First-principles data

compound	system	theory	remark	result
gaseous Mo(O)HCl	name: chlorohydridooxomolybdenum	binary-encounter-Bethe (BEB) theory on G0W0 levels//ωB97X-D3(BJ)	not checked against measurements	total electron-impact ionization cross section at 10 eV 0.0108 Å²; total electron-impact ionization cross section at 12 eV 0.263 Å²; total electron-impact ionization cross section at 15 eV 1.51 Å²; total electron-impact ionization cross section at 20 eV 3.97 Å²; total electron-impact ionization cross section at 30 eV 7.08 Å²; total electron-impact ionization cross section at 50 eV 9.53 Å²
gaseous GaBr	name: gallium monobromide	binary-encounter-Bethe (BEB) theory on G0W0 levels//ωB97X-D3(BJ)	not checked against measurements	total electron-impact ionization cross section at 10 eV 0.0861 Å²; total electron-impact ionization cross section at 12 eV 0.934 Å²; total electron-impact ionization cross section at 15 eV 2.43 Å²; total electron-impact ionization cross section at 20 eV 4.46 Å²; total electron-impact ionization cross section at 30 eV 6.62 Å²; total electron-impact ionization cross section at 50 eV 7.95 Å²
gaseous SiH(NHtBu)	name: (tert-butylamido)hydridosilicon	binary-encounter-Bethe (BEB) theory on G0W0 levels//ωB97X-D3(BJ)	not checked against measurements	total electron-impact ionization cross section at 10 eV 0.436 Å²; total electron-impact ionization cross section at 12 eV 1.26 Å²; total electron-impact ionization cross section at 15 eV 3.22 Å²; total electron-impact ionization cross section at 20 eV 7.40 Å²; total electron-impact ionization cross section at 30 eV 13.2 Å²; total electron-impact ionization cross section at 50 eV 17.5 Å²
gaseous AuMe3(PMe3)	name: trimethyl(trimethylphosphine)gold	binary-encounter-Bethe (BEB) theory on G0W0 levels//ωB97X-D3(BJ)	not checked against measurements	total electron-impact ionization cross section at 10 eV 0.693 Å²; total electron-impact ionization cross section at 12 eV 2.04 Å²; total electron-impact ionization cross section at 15 eV 5.62 Å²; total electron-impact ionization cross section at 20 eV 12.8 Å²; total electron-impact ionization cross section at 30 eV 22.8 Å²; total electron-impact ionization cross section at 50 eV 30.2 Å²
gaseous Ta(SH)	name: (sulfanyl)tantalum	binary-encounter-Bethe (BEB) theory on Hartree-Fock orbitals with an ωB97M-V threshold	not checked against measurements; a ground state's spin is unsure	total electron-impact ionization cross section at 10 eV 1.02 Å²
gaseous SiCl2I	name: dichloroiodosilyl radical	binary-encounter-Bethe (BEB) theory on G0W0 levels//ωB97X-D3(BJ)	not checked against measurements	total electron-impact ionization cross section at 10 eV 0.123 Å²; total electron-impact ionization cross section at 12 eV 0.895 Å²; total electron-impact ionization cross section at 15 eV 3.20 Å²; total electron-impact ionization cross section at 20 eV 7.12 Å²; total electron-impact ionization cross section at 30 eV 11.9 Å²; total electron-impact ionization cross section at 50 eV 15.0 Å²
gaseous MoI3	name: molybdenum triiodide	binary-encounter-Bethe (BEB) theory on G0W0 levels//ωB97X-D3(BJ)	not checked against measurements	total electron-impact ionization cross section at 10 eV 0.371 Å²; total electron-impact ionization cross section at 12 eV 2.65 Å²; total electron-impact ionization cross section at 15 eV 7.20 Å²; total electron-impact ionization cross section at 20 eV 12.7 Å²; total electron-impact ionization cross section at 30 eV 18.9 Å²; total electron-impact ionization cross section at 50 eV 22.0 Å²
gaseous SnBr2I	name: dibromoiodotin	binary-encounter-Bethe (BEB) theory on G0W0 levels//ωB97X-D3(BJ)	not checked against measurements	total electron-impact ionization cross section at 10 eV 0.129 Å²; total electron-impact ionization cross section at 12 eV 1.52 Å²; total electron-impact ionization cross section at 15 eV 5.10 Å²; total electron-impact ionization cross section at 20 eV 9.91 Å²; total electron-impact ionization cross section at 30 eV 15.3 Å²; total electron-impact ionization cross section at 50 eV 18.2 Å²
gaseous SiHBr	name: bromosilylene	binary-encounter-Bethe (BEB) theory on G0W0 levels//ωB97X-D3(BJ)	not checked against measurements	total electron-impact ionization cross section at 10 eV 0.133 Å²; total electron-impact ionization cross section at 12 eV 0.741 Å²; total electron-impact ionization cross section at 15 eV 2.33 Å²; total electron-impact ionization cross section at 20 eV 4.60 Å²; total electron-impact ionization cross section at 30 eV 7.20 Å²; total electron-impact ionization cross section at 50 eV 8.63 Å²
gaseous SiFI2	name: fluorodiiodosilyl radical	binary-encounter-Bethe (BEB) theory on G0W0 levels//ωB97X-D3(BJ)	not checked against measurements	total electron-impact ionization cross section at 10 eV 0.141 Å²; total electron-impact ionization cross section at 12 eV 1.42 Å²; total electron-impact ionization cross section at 15 eV 4.00 Å²; total electron-impact ionization cross section at 20 eV 7.56 Å²; total electron-impact ionization cross section at 30 eV 11.9 Å²; total electron-impact ionization cross section at 50 eV 14.5 Å²
gaseous SiH2(OSiMe3)	name: dihydrido(trimethylsiloxo)silicon	binary-encounter-Bethe (BEB) theory on G0W0 levels//ωB97X-D3(BJ)	not checked against measurements	total electron-impact ionization cross section at 10 eV 0.255 Å²; total electron-impact ionization cross section at 12 eV 0.758 Å²; total electron-impact ionization cross section at 15 eV 2.50 Å²; total electron-impact ionization cross section at 20 eV 6.93 Å²; total electron-impact ionization cross section at 30 eV 13.0 Å²; total electron-impact ionization cross section at 50 eV 17.7 Å²
gaseous VMe3	name: trimethylvanadium	binary-encounter-Bethe (BEB) theory on Hartree-Fock orbitals with an ωB97M-V threshold	not checked against measurements	total electron-impact ionization cross section at 10 eV 0.230 Å²; total electron-impact ionization cross section at 12 eV 0.845 Å²